Calculated properties

compound, space group, functional, V/N [Å³/atom]
HfNiPdSn, F-43m, DFT-r2SCAN, 16.5